Simulation summary

1. YTi7Nb8C16 in P-1: PBEsol shear modulus 201 GPa, Young's modulus 486 GPa
2. Na6Zn4O6(O2) in P-1: r2SCAN+rVV10 shear modulus 29 GPa, Young's modulus 75 GPa
3. YPdIn in P-62m: r2SCAN shear modulus 32 GPa, Young's modulus 86 GPa
4. Sc7NbV8O32 in C2: r2SCAN shear modulus 39 GPa, Young's modulus 108 GPa
5. La3MgBi5 in P63/mcm: PBEsol shear modulus 18 GPa, Young's modulus 50 GPa
6. Al11O15N in P1: r2SCAN+rVV10 shear modulus 128 GPa, Young's modulus 323 GPa
7. Sm2CuIn3 in P3m1: r2SCAN shear modulus 44 GPa, Young's modulus 108 GPa
8. Ba6RhAu3 in P21/c: r2SCAN shear modulus 8 GPa, Young's modulus 21 GPa
9. Pd5GaP in P4/mmm: r2SCAN shear modulus 68 GPa, Young's modulus 180 GPa
10. Ho2Ni2Al in Immm: r2SCAN shear modulus 40 GPa, Young's modulus 106 GPa
11. Ca8La8Mn7Fe8VO48 in P1: r2SCAN+U shear modulus 94 GPa, Young's modulus 242 GPa
12. Mo24Si7P in Im-3: r2SCAN shear modulus 136 GPa, Young's modulus 349 GPa
13. MgAl(HPO4)(PO4)·2H2O in P21: r2SCAN shear modulus 33 GPa, Young's modulus 79 GPa
14. Li4MgAl in P3m1: r2SCAN+rVV10 shear modulus 18 GPa, Young's modulus 45 GPa
15. RuIr2 in P-3m1: r2SCAN shear modulus 242 GPa, Young's modulus 595 GPa
16. WMnPt6 in P4/mmm: r2SCAN shear modulus 99 GPa, Young's modulus 263 GPa